{"formula": "trirutile ZnSb2O6", "xc": "HSE06", "HSE06 BTE lattice thermal conductivity κ_L in the best-conducting direction at 300 K [W/m·K]": 19.91}
{"formula": "Mg2GaAsN4", "sg": "Pmn2_1", "xc": "HSE06", "HSE06 BTE lattice thermal conductivity κ_L in the best-conducting direction at 300 K [W/m·K]": 68.24}